Simulation summary

Calculations on GaPt in P6_3/mmc with r²SCAN yield a magnetic moment of 0.0 μB/atom.
Calculations on Sc3BaSb2 in P4/nmm with GGA-PBE yield a magnetic moment of 0.0 μB/atom.